DFT results

When tetragonal VTiO<sub>4</sub> (I-4m2) ((001) biaxial strain, ε = -0.75%) is calculated with LAK, the net spin moment is 0.2 μB per atom.
We ran GAM on tetragonal IrRbCsCl<sub>4</sub>Br<sub>2</sub> (I-4m2) ((001) biaxial strain, ε = +1.2%) and found that its net spin moment is 0.1 μB per atom.
When tetragonal AlMn<sub>2</sub>Si (I4/mmm) (AFM, alternating (100) planes) is calculated with PBEsol, the net spin moment is 0.0 μB per atom.
We ran rev-vdW-DF2 on monoclinic MnS<sub>6</sub>F<sub>2</sub> (C2/m) (AFM, alternating (010) planes) and found that its net spin moment is 0.0 μB per atom.
When MnAu6Ag2 (C2/m) (+2.4% biaxial strain in the (100) plane, other dimensions held) is calculated with r2SCAN, the net spin moment is 0.5 μB per atom.
We ran r²SCAN-L on orthorhombic Co<sub>10</sub>TiTa (Pmmm) (remark: doubtful) and found that its net spin moment is 1.0 μB per atom.
When monoclinic Pd<sub>4</sub>CrTi (C2/m) is calculated with HLE17 (remark: not the ground state; doubtful), the net spin moment is 0.5 μB per atom.
We ran PBEsol on CoCrCl6 (R-3) and found that its net spin moment is 0.1 μB per atom.
When CaVS3 (Cmc21) is calculated with r2SCAN, the net spin moment is 0.2 μB per atom.
When MgV2O4 (I41/amd) (at 10 GPa) is calculated with CAM-B3LYP, the net spin moment is 0.0 μB per atom.
When cubic Ga<sub>3</sub>Co<sub>8</sub>Fe<sub>4</sub>Si (Pm-3m) is calculated with PBEsol, the net spin moment is 1.3 μB per atom.
We ran PBEsol on Gd2BiO2 (I4/mmm) (-1% biaxial strain in the (001) plane) and found that its net spin moment is 2.8 μB per atom.